Simulation summary

[DFT-HSE06] AlCr5S8 (space group F-43m): Eg (HSE06) = 1.13 eV
[DFT-HSE06] Ba₂Mn₃P₂O₂ (space group #139): Eg (HSE06) = 0.00 eV